Calculated properties

We ran HSE06 on the Sn_Al defect in AlGa₄Co in I4/mcm (1 of 4 replaced) and found that its density of states within about 0.4 eV of the Fermi energy is 0.252 states/eV per atom.

We ran r2SCAN on the Co_Pt defect in PtBa₂LiO₆ in Fm3̄m (1 of 4 replaced) and found that its density of states within about 0.4 eV of the Fermi energy is 0.456 states/eV per atom, its spin polarization near the Fermi level is -68.22 %, its net μ_spin per cell is 13 μ_B and its maximum site-projected spin moment is 1.638 μ_B.

We ran PBEsol+D3(BJ) on the V_In× defect (site 2 of 3) in Bi₄Sn₂In₅ in P2/m (simulation box of 33 atoms) (remark: doubtful) and found that its density of states within about 0.4 eV of the Fermi energy is 0.489 states/eV per atom.

We ran HSE06 on a neutral Ta vacancy (next to 8 Rh and 4 Ta) in Ta3IrRh2 in P4/mmm (24-atom cell) and found that its density of states within about 0.4 eV of the Fermi energy is 0.569 states/eV per atom.

When the Cr_Pd defect in L12 Cu₃Pd (1 of 8 replaced) is calculated with SCAN+rVV10, the density of states within about 0.4 eV of the Fermi energy is 0.371 states/eV per atom, the spin polarization near the Fermi level is 5.68 %, the net μ_spin per cell is 4.634 μ_B and the maximum site-projected spin moment is 3.723 μ_B.

When the Zr_Sc defect in In₅PdSc in P4/mmm (1 of 4 replaced) is calculated with HSE06, the density of states within about 0.4 eV of the Fermi energy is 0.337 states/eV per atom.

We ran PBEsol on rubidium at the potassium position (site 1 of 2) in K3Ta2PbO9 in P-3m1 (1/6 substitution) and found that its density of states within about 0.4 eV of the Fermi energy is 0.466 states/eV per atom.

When a neutral Pb vacancy in Rh3InPbS2 in R-3m (28-atom cell) is calculated with HSE06, the density of states within about 0.4 eV of the Fermi energy is 0.291 states/eV per atom.